Computed values

Crystal; Symmetry; System; Theory; Result
NbNi₂; Fd-3m; Au_Ni defect, sublattice concentration 1/16; DFT-PBEsol; "density of states N(E) averaged over approximately E_F ± 0.4 eV 1.404 states/eV per atom; degree of spin polarisation around E_F 0.16 %; M_tot per cell 1.084 Bohr magnetons; maximum local spin moment 0.073 Bohr magnetons"
NbWSe4; Pmma; -; HSE06+D3(BJ); density of states N(E) averaged over approximately E_F ± 0.4 eV 0.331 states/eV per atom
delta-Al3Ni2; P-3m1; Ru substituting for Ni, 1 in 12; hybrid DFT (HSE06); density of states N(E) averaged over approximately E_F ± 0.4 eV 0.246 states/eV per atom
Heusler MnCo₂Ge; -; Li_Mn defect, sublattice concentration 1/8; DFT (r2SCAN); "density of states N(E) averaged over approximately E_F ± 0.4 eV 0.441 states/eV per atom; degree of spin polarisation around E_F 41.10 %; M_tot per cell 34.52 Bohr magnetons; maximum local spin moment 3.202 Bohr magnetons"
MgLaGa₂Al; I-4m2; Mg_Ga⁰ defect, 25-site supercell; TM; density of states N(E) averaged over approximately E_F ± 0.4 eV 0.395 states/eV per atom
TiTa₂Nb₃Ge₃; R3; -; MS1; density of states N(E) averaged over approximately E_F ± 0.4 eV 0.511 states/eV per atom
Cu₅ZnO₈; I-4m2; Li_Cu defect (4-fold site), sublattice concentration 1/10; DFT (r2SCAN); "density of states N(E) averaged over approximately E_F ± 0.4 eV 0.345 states/eV per atom; degree of spin polarisation around E_F 77.90 %; M_tot per cell 14 Bohr magnetons; maximum local spin moment 0.887 Bohr magnetons"
Sc2AlN; P63/mmc; Zn substituting for Al, 1 in 8; TASK; density of states N(E) averaged over approximately E_F ± 0.4 eV 0.461 states/eV per atom
Y₂Rh₃Si; P6₃/mmc; Rh_Y⁰ defect, 36-site supercell; hybrid DFT (HSE06); density of states N(E) averaged over approximately E_F ± 0.4 eV 0.438 states/eV per atom
MgWRh₆; P4/mmm; -; DFT (LDA); density of states N(E) averaged over approximately E_F ± 0.4 eV 0.870 states/eV per atom
InSn₃Se₄; P4/mmm; V_Se⁰ defect (next to 4 In and 2 Sn), 32-site supercell; optPBE-vdW; density of states N(E) averaged over approximately E_F ± 0.4 eV 0.232 states/eV per atom
Ta₂NbWS₈; P3m1; Cl_S defect (site 4 of 8), sublattice concentration 1/32; rVV10; density of states N(E) averaged over approximately E_F ± 0.4 eV 0.476 states/eV per atom